Calculated properties

r2SCAN-D4//ωB97X-D3(BJ) predicts that the product complex of the gas-phase silylation RuCl2(CO)3 + Si2H6 → Ru(SiH3)Cl(CO)3 + SiH3Cl (singlet) (remark: not checked against measurements) has an enthalpy at 298 K relative to the separated reactants of -139.2 kJ/mol. ωB97M-V//ωB97X-D3(BJ) predicts that the gas-phase WCl5 + SiCl3 abstraction product complex before separation into WCl4 and SiCl4 (spin triplet) (remark: not checked against measurements; strong spin-orbit coupling is left out) has an enthalpy at 298 K relative to the separated reactants of -231.9 kJ/mol. r2SCAN-D4//ωB97X-D3(BJ) gives the reactant complex of the gas-phase reaction MoO2Br2 + Si(OCH3)(OSiH3)3 → MoO2(OSi(OSiH3)3)Br + CH3Br (singlet; second reactant: a molecular model of a methoxy group; surface modeled: silica) (remark: not checked against measurements) an enthalpy at 298 K relative to the separated reactants of -39.9 kJ/mol. r2SCAN-D4//ωB97X-D3(BJ) predicts that the Al(C2H5)(CH3)2···AlH(C2H5)2 product complex formed by gas-phase ligand exchange between AlH(CH3)2 and Al(C2H5)3 (S = 0) (remark: not checked against measurements) has an enthalpy at 298 K relative to the separated reactants of -126.8 kJ/mol. PBE0-D3(BJ)//ωB97X-D3(BJ) predicts that the product-side complex on the gas-phase abstraction pathway from RhF6 + H to RhF5 + HF (spin triplet) (remark: not checked against measurements) has an enthalpy at 298 K relative to the separated reactants of -437.2 kJ/mol. PW6B95-D3(BJ)//ωB97X-D3(BJ) gives the reactant complex of the gas-phase abstraction Ru(Me-amd)2(CO)2 + H → Ru(CH3NC(CH3)NCH2)(Me-amd)(CO)2 + H2 (doublet; Me-amd: N,N'-dimethylacetamidinate) (remark: not checked against measurements) an enthalpy at 298 K relative to the separated reactants of -1.6 kJ/mol. PBE0-D3(BJ)//ωB97X-D3(BJ) gives the MoHI3···AlH2I product complex formed by gas-phase ligand exchange between MoI4 and AlH3 (spin triplet) (remark: not checked against measurements) an enthalpy at 298 K relative to the separated reactants of -142.3 kJ/mol. r2SCAN-D4//ωB97X-D3(BJ) gives an intermediate in the homogeneous gas-phase conversion of IrF6 and HI into IrF5I and HF via protolysis (quartet, whose only reacting bonds are the old Ir-F and the new H-F) (remark: not checked against measurements; strong spin-orbit coupling is left out) an enthalpy at 298 K relative to the separated reactants of -5.7 kJ/mol. ωB97M-V//ωB97X-D3(BJ) gives the reactant complex of the gas-phase silylation AlCl3 + Si2H6 → Al(SiH3)Cl2 + SiH3Cl (singlet) (remark: not checked against measurements) an enthalpy at 298 K relative to the separated reactants of -31.3 kJ/mol. ωB97M-V//ωB97X-D3(BJ) gives the reactant complex of the gas-phase reaction HfCpCl3 + cyclo[NHSiH2NHSiH2] → Hf(NHSiH2NHSiH2(cyclo[CHCHCHCHCH]))Cl3 (singlet; second reactant: a molecular model of a silazane ring of two Si; surface modeled: silicon nitride) (remark: not checked against measurements; a structure keeps a stray imaginary mode) an enthalpy at 298 K relative to the separated reactants of -62.8 kJ/mol. PBE0-D3(BJ)//ωB97X-D3(BJ) predicts that the Ta(C2H5)Cl4···Zn(C2H5)Cl product complex formed by gas-phase ligand exchange between TaCl5 and Zn(C2H5)2 (S = 0) (remark: not checked against measurements) has an enthalpy at 298 K relative to the separated reactants of -101.0 kJ/mol. ωB97M-V//ωB97X-D3(BJ) gives a gas-phase Al(CH3)2Cl + SiH2 → Al(SiH2Cl)(CH3)2 insertion intermediate (S = 0, new bonds formed and old bonds not yet broken) (remark: not checked against measurements) an enthalpy at 298 K relative to the separated reactants of -136.2 kJ/mol. PW6B95-D3(BJ)//ωB97X-D3(BJ) (ωB97X-V for some structures) gives the MoHCl4···BH2Cl product complex formed by gas-phase ligand exchange between MoCl5 and BH3 (multiplicity = 2) (remark: not checked against measurements) an enthalpy at 298 K relative to the separated reactants of -90.3 kJ/mol. ωB97M-V//ωB97X-D3(BJ) gives the reactant complex of the gas-phase ligand exchange TiF4 + Al(C2H5)3 → Ti(C2H5)F3 + Al(C2H5)2F (singlet) (remark: not checked against measurements) an enthalpy at 298 K relative to the separated reactants of -26.7 kJ/mol. PBE0-D3(BJ)//ωB97X-D3(BJ) predicts that an intermediate complex in the ligand exchange SnCl2 + BH3 → SnHCl + BH2Cl in the gas phase (S = 0, new bonds formed and old bonds not yet broken) (remark: not checked against measurements) has an enthalpy at 298 K relative to the separated reactants of -90.9 kJ/mol. PW6B95-D3(BJ)//ωB97X-D3(BJ) gives the reactant-side complex (gas-phase ligand exchange, SiCl(CH3)3 + BH3 → SiH(CH3)3 + BH2Cl) (S = 0) (remark: not checked against measurements) an enthalpy at 298 K relative to the separated reactants of -29.0 kJ/mol. r2SCAN-D4//ωB97X-D3(BJ) predicts that the reactant complex of the gas-phase insertion MoCl5 + SiCl2 → Mo(SiCl3)Cl4 (doublet) (remark: not checked against measurements) has an enthalpy at 298 K relative to the separated reactants of -51.8 kJ/mol. ωB97M-V//ωB97X-D3(BJ) predicts that the reactant-side complex (gas-phase ligand exchange, MoF5 + SiH2Cl2 → MoClF4 + SiH2ClF) (multiplicity = 2) (remark: not checked against measurements) has an enthalpy at 298 K relative to the separated reactants of -32.1 kJ/mol. PW6B95-D3(BJ)//ωB97X-D3(BJ) gives an intermediate of the gas-phase ligand exchange Ru(dmpd)2 + Al(CH3)3 → Ru(dmpd)(CH3) + Al(dmpd)(CH3)2 (singlet, with both the old and the new bonds; dmpd: 2,4-dimethylpentadienyl) (remark: not checked against measurements) an enthalpy at 298 K relative to the separated reactants of -29.1 kJ/mol. ωB97M-V//ωB97X-D3(BJ) predicts that the NbClI4···AlCl2I product complex formed by gas-phase ligand exchange between NbI5 and AlCl3 (S = 0) (remark: not checked against measurements) has an enthalpy at 298 K relative to the separated reactants of -92.2 kJ/mol. r2SCAN-D4//ωB97X-D3(BJ) predicts that the reactant complex of the gas-phase reaction Ru(cyclo[CHCHCHCHN])(EtCp) + SiF(OSiH3)3 → Ru(EtCp)F + Si(OSiH3)3(cyclo[NCHCHCHCH]) (singlet; second reactant: a molecular model of a fluoride; surface modeled: silica) (remark: not checked against measurements) has an enthalpy at 298 K relative to the separated reactants of -35.3 kJ/mol. PBE0-D3(BJ)//ωB97X-D3(BJ) gives the reactant complex of the gas-phase insertion RhH(CO)4 + SiH2 → Rh(SiH3)(CO)4 (singlet) (remark: not checked against measurements) an enthalpy at 298 K relative to the separated reactants of -77.9 kJ/mol. PBE0-D3(BJ)//ωB97X-D3(BJ) predicts that an intermediate of the gas-phase ligand exchange Mo(N(CH3)2)4 + Al(CH3)2Cl → Mo(N(CH3)2)3Cl + Al(N(CH3)2)(CH3)2 (S = 0, new bonds formed and old bonds not yet broken) (remark: not checked against measurements) has an enthalpy at 298 K relative to the separated reactants of -121.5 kJ/mol. PBE0-D3(BJ)//ωB97X-D3(BJ) predicts that the reactant complex of the gas-phase oxidative addition RhCl(PF3) + HCl → RhHCl2(PF3) (triplet) (remark: not checked against measurements) has an enthalpy at 298 K relative to the separated reactants of -44.6 kJ/mol.